DFT results

According to r²SCAN, K4NiO4 (space group C2/m) (spins alternating (001) planes) has a net magnetic moment of 0.0 μB per atom.